{"compound": "amorphous InGaZnO4 (cooled at 3 K/ps)", "system": "O atom (neighbours Ga at 1.85 Å (which has 4 O), Ga at 1.88 Å (5 O), Zn at 1.94 Å (4 O)), defect-free, quenched sample 1, 1 eV broadening, energy scale calibrated to ZnO's measured peak", "method": "r2SCAN with half a core hole", "remark": "not checked against measurements; a learned potential made the glass", "oxygen K-edge photoabsorption cross section at peak 1 of 3 [Mb]": 1.31, "O K-edge XAS peak cross-section (peak 2 of 3) [Mb]": 0.99, "σ_abs at the 3rd of 3 O K-edge peaks [Mb]": 0.45}